junction between Si₀.₆₈₇₅Ge₀.₃₁₂₅ and Si₀.₃₇₅Ge₀.₆₂₅, strained to Si₀.₅Ge₀.₅ (110)
functional: HSE06+SOC
electron barrier from the first layer into the second: 0.161 eV
hole barrier from the first layer into the second: -0.256 eV
theoretical first layer's gap: 0.997 eV
theoretical second layer's gap: 0.902 eV

R3̄ ZnPdF₆ (0001)/R3̄m MgCN₂ (011̄2) heterojunction
functional: r²SCAN+rVV10 with HSE06 band edges
valence offset (film less substrate): -2.82 eV
conduction offset (film less substrate): -3.95 eV

calcium gallium arsenide (Ca₅Ga₂As₆) (Pbam)
functional: r²SCAN
bulk modulus: 54 GPa

P6/mmm BaAg5(10-10) on Im-3m W(100)
functional: r²SCAN+rVV10
work of separation: 2.98 J/m²
shortest distance across: 2.67 Å
contact potential: -0.316 eV

scandium silicide (Sc₅Si₃) (P6₃/mcm)
functional: r²SCAN
work of adhesion to Cu(001) by r2SCAN: 2.45 J/m²
energy of the interface with Cu(001) by r2SCAN: 0.71 J/m²
wetting ratio with Cu(001) by r2SCAN: 0.70

strontium gallium oxide (Sr₃Ga₂O₆) (R3)
functional: HSE06
theoretical least direct gap: 4.55 eV
theoretical band gap with spin-orbit coupling: 4.54 eV

Fd3̄m Ge (100) covered by Fm3̄m Ag (100)
functional: r²SCAN+rVV10 with HSE06 band edges
remark: this method failed a lab check: a barrier's change between two metals on one substrate
electron barrier: 0.635 eV
hole barrier: 0.0356 eV
measured: Ag on Ge: Schottky barrier for electrons = 0.54 eV (300 K, n-type)

CrIr on amorphous ZrO2
functional: r²SCAN
remark: a learned potential made the glass; this method failed a lab check: effective work function on HfO₂
effective work function: 4.45 eV

Pnma BiCuS2(001) on P-3m1 CaCd2P2(0001)
functional: r²SCAN+rVV10
work of separation: 0.651 J/m²
shortest distance across: 2.30 Å
interface dipole: 0.629 eV

Cmcm Hf3AlN(010) on P63/mmc BaAgSb(10-10)
functional: r²SCAN+rVV10
shortest distance across: 2.79 Å
interface dipole: 1.66 eV

I4/mmm Mn2Au(001) on Pmn21 Ag3AsS4(110)
functional: r²SCAN+rVV10
shortest distance across: 2.32 Å
interface dipole: -1.51 eV

CuAu (101)/anti-CdI2-type Ta₂C (011̄1) interface
functional: r²SCAN+rVV10
work of separation: 2.99 J/m²
work of adhesion (at most twice the metal's surface energy): 2.81 J/m²
contact angle: 0 degrees
spacing: 2.10 Å

I-42m Cu2ZnSiTe4(001) on I-4m2 KGa3(112)
functional: r²SCAN+rVV10 with HSE06 band edges
valence offset (film less substrate): -0.463 eV
conduction offset (film less substrate): -0.104 eV

Fm-3m Al(100) on Cmc21 Si2N2O(110), fit 4
functional: r²SCAN+rVV10 with HSE06 band edges
remark: this method failed a lab check: a barrier's change between two metals on one substrate
electron barrier: 3.73 eV
hole barrier: 2.92 eV

F4̄3m GaSb (111)A/P6₃/mmc WS₂ (0001) heterojunction
functional: r²SCAN+rVV10 with HSE06 band edges
valence offset (film less substrate): 1.09 eV
conduction offset (film less substrate): 0.197 eV

I4̄2d AgGaS₂ (101) grown on Pm3̄m BaSnO₃ (100)
functional: r²SCAN+rVV10
work of separation: 1.08 J/m²
shortest distance across: 1.85 Å
interface dipole: 1.26 eV